Calculated properties

crystal  space group  system  theory  remark  result
BaHfP<sub>2</sub>O<sub>8</sub>  C2/m  -  DD-r2SCANH  -  calculated band-gap energy 8.92 eV
ordered CdS<sub>0.25</sub>Te<sub>0.75</sub>  Amm2  -  LDA  doubtful: it includes the strain energy of another functional's geometry  heat of formation -0.35 eV/atom
KRb3Br4F4  Amm2  -  SG4  -  electron band mass 1.11 mₑ
InAl3N3Sb  Pm  on the lattice of InAl3N3As  PBEsol  without LO-TO splitting  highest Γ-point phonon frequency 759 cm^-1
LaRu<sub>2</sub>SiAs  I4mm  -  r²SCAN  -  room-temperature resistivity 24.9 μΩ·cm
W3MoS3Se5  P3m1  +1% biaxial strain in the (0001) plane  rVV10  -  calculated band-gap energy 0.36 eV
InScB<sub>2</sub>Sb<sub>4</sub>  I-42m  -  MACE-MPA-0 (machine-learned potential)  doubtful: it relaxed to a cell whose proportions differ from the given one's by over 8%  bulk modulus K 44 GPa
Hg<sub>4</sub>CdSe<sub>2</sub>Te<sub>3</sub>  Imm2  +0.5% (010) biaxial strain  r²SCAN  -  energy relative to the unstrained structure 0.337 meV atom⁻¹; mean in-plane stress σ<sub>∥</sub> (positive = tensile) 0.328 GPa
Pt6AuBi  Fm-3m  -  r²SCAN  -  V/N 16.6 Å³ per atom
NiSiO3  R-3  -  r2SCAN+rVV10  -  net spin moment 0.40 Bohr magnetons per atom
Zr<sub>2</sub>CrMn<sub>2</sub>Fe  C2/m  -  PBEsol+DMFT  -  largest lasting magnetic moment of any d shell in the paramagnetic regime 1.671 μB; maximum instantaneous local moment of a d shell 2.625 μB; m*/m<sub>band</sub> 2.642
Mn<sub>5</sub>CoPt<sub>2</sub>  I4/mmm  -  PBEsol  doubtful  density of states within about 0.4 eV of the Fermi energy 1.095 states/eV per atom; degree of spin polarisation around E<sub>F</sub> 22.56 %; shear modulus (VRH average) 161.8 GPa; modulus of elasticity (Hill average) 388.8 GPa; highest Γ-point phonon frequency of the simulation cell 289.2 cm^-1; maximum site-projected spin moment 2.517 μB
BeHgS<sub>2</sub>  Cm  +0.75% (001) biaxial strain  HSE06  -  calculated band-gap energy 2.09 eV
TaNbRu2  Imma  -  TM  -  heat of formation -0.27 eV/atom
Pd<sub>5</sub>Sn  C2  -  PBEsol  doubtful: it relaxed to a cell whose proportions differ from the given one's by over 8%  V/N 15.3 Å³ per atom
Ta<sub>7</sub>Mo  P4/mmm  -  PBEsol  -  min. optical phonon freq. at Γ (imag. as negative) 101.9 cm^-1; basal-plane resistivity due to electron-phonon scattering at 300 K 13.46 μΩ·cm; ρ<sub>c</sub> (phonon-limited, 300 K) 13.51 μΩ·cm; λ 0.795; mean free path of electrons at 300 K 3.950 nm